Computed values

## 4H-silicon carbide, C-site Er, 4H polytype, C k site, charge state +2, 1 unpaired electron, Er relaxed off-site, free-carrier scattering neglected, defect concentration 1×10²⁰ cm⁻³
r2SCAN + T-matrix and Boltzmann transport results
remark: this method missed its lab check on dopants that give free carriers; leaves out scattering by the defect's spin or reorientation
mean rate of pure mass-difference scattering of phonons by defects at 2 THz: 3.3 ns⁻¹
mean rate of pure mass-difference scattering of phonons by defects at 3 THz: 36 ns⁻¹
mean rate of pure mass-difference scattering of phonons by defects at 4 THz: 480 ns⁻¹
mean rate of pure mass-difference scattering of phonons by defects at 6 THz: 170 ns⁻¹
mean rate of pure mass-difference scattering of phonons by defects at 8 THz: 66 ns⁻¹
mean rate of pure mass-difference scattering of phonons by defects at 12 THz: 79 ns⁻¹

## beta-gallium oxide in C2/m, Ga-site Er, 1 × 10²⁰ charge-neutral defects per cm³ on octahedral gallium sites
r2SCAN + T-matrix and Boltzmann transport results
remark: this method missed its lab check
mean rate of pure mass-difference scattering of phonons by defects at 1.5 THz: 1.2 ns⁻¹
mean rate of pure mass-difference scattering of phonons by defects at 2 THz: 6.2 ns⁻¹
mean rate of pure mass-difference scattering of phonons by defects at 3 THz: 63 ns⁻¹
mean rate of pure mass-difference scattering of phonons by defects at 4 THz: 51 ns⁻¹
mean rate of pure mass-difference scattering of phonons by defects at 6 THz: 24 ns⁻¹